First-principles data

formula	system	theory	remark	smallest Co-Mo spacing around the Co solute [angstrom]	net atomic charge of the Co solute (Bader) [e]	Hirshfeld magnetic moment of the Co solute [Bohr magnetons]	volume of the Voronoi polyhedron around the Co solute [Å³]
Co at the Mo(110)/TaN(0001) coincidence interface with N-terminated WC-type TaN	most stable solute position, Γ = 1/1.05 atoms/nm², 15:14 interface supercell, twisted by 0.4°, TaN lattice strained 1.4% and -0.7%	r2SCAN meta-GGA	an idealized interface, with no sites tried inside the TaN	2.61	-0.33	1.80	15.4